Task: estimate the PBEsol result for zinc-blende SnC in F-43m.
Answer: shear modulus (VRH average) 87.51 GPa, E_Hill 215.5 GPa, C11 209.2 GPa, C12 96.06 GPa and C44 117.2 GPa

Q: What does PBEsol give for TaAl in C2/m?
A: The D(E) averaged from about 0.2 eV below to about 0.2 eV above E_F is 0.552 states/eV per atom.

Q: What does rev-vdW-DF2 give for SnZnSe2 in P-6m2?
A: The computed E_gap is 0.76 eV.

Task: estimate the MACE-MPA-0 (machine-learned potential) result for ZrZn2 in No. 227 (on the lattice of TaZn2).
Answer: lowest optical-branch frequency at the BZ center (negative for an imaginary mode) 135.9 1/cm

Q: What does PBEsol give for CdMgSSe in No. 156 (+1.5% biaxial strain in the (11-20) plane, other dimensions held)?
A: The hole effective mass m_h* harmonically averaged over directions is 0.399 m₀, the energy difference ΔE with respect to the unstrained lattice is 4.053 meV/atom and the avg. in-plane stress (+ = tension) is 1.687 GPa.

Task: estimate the RPBE result for lithium orthoantimonate in No. 31 (remark: without LO-TO splitting).
Answer: highest optical phonon frequency at Γ 660 1/cm

Q: What does rSCAN give for silver (at 3 GPa)?
A: The D(E) averaged from about 0.2 eV below to about 0.2 eV above E_F is 0.252 states/eV per atom and the average band velocity magnitude at E_F is 14.86 10⁵ m/s.

Q: What does PBEsol give for Sr3HfTiO7 in I4mm?
A: The hole effective mass m_h* harmonically averaged over directions is 1.385 m₀.

Q: What does rSCAN give for Ti3SeS2 in P-6m2 (remark: doubtful)?
A: The D(E) averaged from about 0.2 eV below to about 0.2 eV above E_F is 0.188 states/eV per atom.

Task: estimate the MACE-MPA-0 (machine-learned potential) result for SrAl2ZrO6 in Imm2.
Answer: lowest optical-branch frequency at the BZ center (negative for an imaginary mode) -187.8 1/cm

Task: estimate the SevenNet-0 (machine-learned potential) result for SnHfO4 in P-421m.
Answer: average volume per atom 12.7 Å³/atom

Q: What does PBEsol give for tetragonal lithium indium oxide (-2.4% biaxial strain in the (001) plane)?
A: The lowest optical-branch frequency at the BZ center (negative for an imaginary mode) is 124.0 1/cm, the average ε_∞ is 4.264, the direction-averaged n(0) is 2.065 and the birefringence (n_e − n_o) is 0.017.

Task: estimate the r2SCAN+D3(BJ)-ATM result for Li4AsH in No. 88 (-0.75% uniaxial strain along [001]).
Answer: computed direct band gap 1.765 eV

Q: What does PBE0@PBE give for ordered ZrBr2.5Cl1.5 in No. 1 (+2.4% biaxial strain in the (010) plane)?
A: The computed direct band gap is 5.088 eV.

Q: What does PBE give for MnFeCo2Ni4 in No. 25 (+1% biaxial strain in the (010) plane)?
A: The D(E) averaged from about 0.2 eV below to about 0.2 eV above E_F is 0.906 states/eV per atom, the spin polarization ratio near the Fermi energy is -34.58 %, the maximum atom-resolved spin moment is 3.263 μB, the energy difference ΔE with respect to the unstrained lattice is 1.470 meV/atom and the avg. in-plane stress (+ = tension) is 2.054 GPa.

Q: What does PBE+D3(BJ) give for TaMo3S8 in P-6m2 (+4.5% biaxial strain in the (0001) plane)?
A: The D(E) averaged from about 0.4 eV below to about 0.4 eV above E_F is 0.198 states/eV per atom, the energy difference ΔE with respect to the unstrained lattice is 56.22 meV/atom and the avg. in-plane stress (+ = tension) is 10.69 GPa.

Task: estimate the GLLB-SC result for silica in No. 180 (-3% biaxial strain in the (10-10) plane).
Answer: computed E_gap 9.73 eV
When unstrained SiO2 (phase not stated) is measured, the band gap is 9.0 eV (indirect).

Q: What does SevenNet-l3i5 (machine-learned potential) give for GaAlNP in Pmm2 (+1% biaxial strain in the (001) plane)?
A: The energy difference ΔE with respect to the unstrained lattice is 0.856 meV/atom and the avg. in-plane stress (+ = tension) is 0.896 GPa.

Task: estimate the PBE result for RuSi2 in No. 225.
Answer: average volume per atom 15.4 Å³/atom

Q: What does RPBE give for InAlAsBi in Pmm2 (+1.2% shear strain between [010] and [001])?
A: The energy difference ΔE with respect to the unstrained lattice is 0.408 meV/atom and the shear stress component is 0.334 GPa.

Task: estimate the GW (G0W0@PBE) result for ScGa2AlN4 in No. 111 (at 8 GPa).
Answer: computed direct band gap 4.343 eV

Q: What does PBE give for Cs2CuInBr6 in I4/mmm (+1.5% biaxial strain in the (110) plane, other dimensions held)?
A: The ⟨d_NN⟩ is 2.828 angstrom, the minimum first-shell distance around Cu is 2.350 angstrom and the first-shell Cu bond distance (max.) is 2.350 angstrom.

Q: What does r2SCAN give for a two-dimensional (2D) nanosheet of tin monoxide (remark: without LO-TO splitting)?
A: The highest optical phonon frequency at Γ is 546 1/cm.

Q: What does BLYP give for cubic barium zirconate in No. 221 (started as Amm2) (remark: doubtful: it includes the strain energy of another functional's geometry)?
A: The structural energy difference relative to the P63/mmc form is -50.25 meV/atom.

Q: What does PBE give for 2H-CuGaO2 in P63/mmc?
A: The cell parameter a is 3.017 angstrom, the c-axis length is 11.54 angstrom, the density is 6.032 g/cm3 and the ⟨d_NN⟩ is 1.905 angstrom.
Measurements on CuGaO2 (R-3m) find a density of 6.034 g/cm³ (X-ray).

Task: estimate the r2SCAN result for YCd3 in No. 225 (at 2 GPa).
Answer: D(E) averaged from about 0.2 eV below to about 0.2 eV above E_F 0.294 states/eV per atom and average band velocity magnitude at E_F 9.141 10⁵ m/s

Task: estimate the PBEsol result for BaPbZr2O6 in No. 123.
Answer: average volume per atom 14.5 Å³/atom

Task: estimate the GW (G0W0@PBE) result for Ruddlesden-Popper Sr2ZrO4.
Answer: computed E_gap 4.97 eV

Task: estimate the PBEsol result for WTiS4 in No. 74 (at 5 GPa).
Answer: average volume per atom 16.5 Å³/atom

Task: estimate the PET-OMAD-S (machine-learned potential) result for RhHgPb4 in No. 97.
Answer: formation energy per atom 0.01 eV atom⁻¹

Q: What does PBE give for Cd6Te5Se in No. 157 (+0.8% biaxial strain in the (0001) plane)?
A: The hole effective mass m_h* harmonically averaged over directions is 0.144 m₀, the energy difference ΔE with respect to the unstrained lattice is 0.705 meV/atom and the avg. in-plane stress (+ = tension) is 0.521 GPa.

Q: What does revPBE give for Li4NbCu3O8 in C2/m?
A: The D(E) averaged from about 0.4 eV below to about 0.4 eV above E_F is 0.531 states/eV per atom and the maximum atom-resolved spin moment is 0.001 μB.